DFT results

## Ba$_{2}$CoMnO$_{6}$ (Cmc2$_{1}$)
r2SCAN+U results
formation enthalpy: -2.2 eV per atom